Calculated properties

Tb₃CuSnS₇ [P6₃], Ni substitutional on Sn, growth conditions giving the lowest defect formation energy / r2SCAN with HSE06 band edges (remark: further charges may be stable) / formation energy with Fermi level at valence band top (charge +2): 2.77 eV / formation energy with Fermi level at valence band top (charge 0): 2.74 eV / formation energy with Fermi level at valence band top (charge -1): 3.08 eV / formation energy with Fermi level at valence band top (charge -2): 4.27 eV / formation energy with Fermi level at valence band top (charge -3): 6.77 eV / formation energy with Fermi level at valence band top (charge -4): 9.03 eV
hafnium(IV) silicate [I4₁/amd], interstitial H, growth conditions giving the lowest defect formation energy / r2SCAN with HSE06 band edges / formation energy with Fermi level at valence band top (charge +1): -1.83 eV / formation energy with Fermi level at valence band top (charge -1): 7.38 eV
Na₂Ba₂UO₂S₄ [P1̄], Ba vacancy, growth conditions giving the lowest defect formation energy / r2SCAN with HSE06 band edges (remark: further charges may be stable) / formation energy with Fermi level at valence band top (charge +4): 0.25 eV / formation energy with Fermi level at valence band top (charge +3): 0.26 eV / formation energy with Fermi level at valence band top (charge +2): 0.24 eV / formation energy with Fermi level at valence band top (charge 0): 1.78 eV / formation energy with Fermi level at valence band top (charge -2): 4.09 eV
Cu2SiSeS2 [Imm2], Cu vacancy, in the growth that favours it most / r2SCAN with HSE06 band edges / formation energy with Fermi level at valence band top (charge 0): 0.83 eV / formation energy with Fermi level at valence band top (charge -1): 0.89 eV